Calculated properties

1. hydroxylated α-Al$_{2}$O$_{3}$(0001), with 15.3 bridging OH per nm², reaction O-H* + O-B(OH)2* → (O)2B(OH)* + H2O (condensation; following O-H* + BCl3 → O-BCl2* + HCl and then O-BCl2* + H2O → O-BCl(OH)* + HCl and then O-BCl(OH)* + H2O → O-B(OH)2* + HCl; the grafted B is bonded to one O of the surface), 1.37 nm² cell: HSE06-D3(BJ)//r2SCAN+rVV10 (remark: not checked against measurements) reaction energy (to the separated products) 1.11 eV, reaction energy (to the separated products, at the best site found) 1.08 eV, reaction energy (to the adsorbed products, before desorption) 1.31 eV
2. the reaction Zr(N(CH3)2)3(Cp)* → Zr(N(CH3)2)2(Cp)* + N(CH3)2* on Al-terminated D023-ZrAl3(110): RPBE//rev-vdW-DF2 (remark: this method puts whole depositions too far uphill) reaction energy (each species adsorbed separately) -1.95 eV
3. bare Ta(110), reaction OMe* → H2C=O* + H* (ligand's decomposition on a metal; following MeOH → OMe* + H), 1.23 nm² cell: r2SCAN+rVV10 (remark: not checked against measurements) reaction energy -0.41 eV, reaction energy (to the product, at the best site found) -0.76 eV
4. the reaction Hf(NH2)Cp2* → HfCp2(NH)* + H* on Hf/N-terminated HfN(100): optB88-vdW//rev-vdW-DF2 (remark: this method puts whole depositions too far uphill; an adsorbate's ring lies on the surface, and has nearly left its metal) reaction energy (each species adsorbed separately) -0.58 eV
5. RuO(OH)* + H* → RuO* + H$_{2}$O* on RuAl(110) (Al/Ru termination): RPBE//rev-vdW-DF2 (remark: this method puts whole depositions too far uphill) reaction energy (each species adsorbed separately) 0.66 eV
6. the reaction Al(N(CH3)2)(dmap)* → Al(N(CH3)2)* + dmap* on Al/Cu-terminated θ-CuAl2(101), dmap: 1-dimethylamino-2-propoxide: RPBE//rev-vdW-DF2 (remark: this method puts whole depositions too far uphill) reaction energy (each species adsorbed separately) 0.48 eV
7. reaction ZrCpCl3* + SiI3* → ZrCpCl2* + SiClI3* on Si-terminated ZrSi2(021) (axes c < a < b): optB88-vdW//rev-vdW-DF2 (remark: this method puts whole depositions too far uphill) reaction energy (each species adsorbed separately) 0.62 eV
8. bond scission of adsorbed Ni(PF$_{3}$)$_{4}$ that gives Ni(PF$_{3}$)$_{3}$* and PF$_{3}$* on the Al-terminated (100) surface of NiAl: rev-vdW-DF2 (remark: this method puts whole depositions too far uphill) reaction energy (each species adsorbed separately) -3.14 eV
9. the reaction SiH3CH3* → SiH2CH3* + H* on Ni-terminated δ-Ni2Si(100) (axes b < a < c) precovered with 5.7 CO per nm², 1.05 nm² cell: r2SCAN+rVV10//rev-vdW-DF2 (remark: not checked against measurements; the layer rearranges into a higher form than its reference, and a lower one may exist) reaction energy (each species adsorbed separately) -0.03 eV
10. ZrSiO$_{4}$ in non-crystalline form, reaction Si-O + H2 → Si-H + H-O of one molecule with one Si-O bond, at one 1.67 Å bond picked for a low product, with the attacked Si bonded to 4 O, and the leaving O to 1 Si and 2 Zr at angles of 98° and 105° to the bond: PBE0-D3(BJ) on r2SCAN+rVV10 geometries (remark: the same calculation in r2SCAN+rVV10 missed its lab check on reaction energies; a learned potential made the glass; the search is unsure in glasses with a metal) reaction energy (from the free gas and the empty glass, negative if favourable) 0.37 eV
11. LaF$_{3}$(0001) slab, ligand transfer F* + AlH(CH3)2 → H* + AlF(CH3)2, which hands H to a top La atom (originally bonded to 9 F), 1.33 nm² cell: ωB97M-V//r2SCAN+rVV10 (remark: not checked against measurements; a ligand lies under the surface in that form) reaction energy (from the separated reactants to the separated products, in the surface's lowest form found) 0.39 eV
12. the reaction H2O* + F* → HF* + OH* on Rh(100): r2SCAN+rVV10//rev-vdW-DF2 (remark: not checked against measurements) reaction energy (each species adsorbed separately) 0.23 eV
13. hydroxylated ZrO$_{2}$(-111) of the monoclinic phase, with 2.3 terminal and 2.3 bridging OH groups and 2.3 H$_{2}$O per nm², reaction O-H* + TiCl4 → O-TiCl3* + HCl (first ligand exchange), 1.33 nm² cell: RPBE//r2SCAN+rVV10 (remark: not checked against measurements; other bonds change too) reaction energy (from the separated reactants to the separated products) 0.21 eV, reaction energy (from the separated reactants to the adsorbed products, before desorption) 0.25 eV, desorption energy of the gaseous product -0.04 eV
14. reaction CH$_{2}$CHCHCH* + O* → CH$_{2}$CHCCH* + OH* on the Ir(100) surface: RPBE//rev-vdW-DF2 (remark: not checked against measurements) reaction energy (each species adsorbed separately) -0.33 eV
15. dissociation of adsorbed cyclo[C(CH$_{2}$)CHCHCHCH] into adsorbed cyclo[C(CH)CHCHCHCH] and adsorbed H on the Si-terminated (210) surface of HfSi (cell axes ordered b < c < a): optB88-vdW//rev-vdW-DF2 (remark: not checked against measurements) reaction energy (each species adsorbed separately) 0.49 eV
16. Ta(CH$_{3}$)(NH)Cl$_{2}$* → Ta(CH$_{3}$)Cl$_{2}$* + NH* on the N-terminated ε-TaN(10-11) surface: rev-vdW-DF2 (remark: this method puts whole depositions too far uphill) reaction energy (each species adsorbed separately) 0.09 eV